Crystal; Symmetry; Functional; Result
HfPt3Al; C2/m; DFT (r2SCAN); "Hf-site Vzz 6.44 ×10²¹ V/m²; Hf quadrupolar coupling magnitude 525 MHz"
PbAu2F8; #97; DFT (r2SCAN); "Pb-site Vzz -0.55 ×10²¹ V/m²; Au-site Vzz -22.0 ×10²¹ V/m²; EFG asymmetry parameter η at the Au site 0.04; Au quadrupolar coupling magnitude 291 MHz; highest-frequency Au NQR line 145 MHz"